First-principles data

O_i in a melt-quenched a-InGaZnO4 model, dT/dt = -270 K/ps during the quench, averaged over sites | r2SCAN (remark: a learned potential made the glass; not checked against measurements; it may sooner change its charge at some sites; a lower hop is often missed) | lowest single-hop barrier (charge -2, the spare oxide ion moves on) 0.75 eV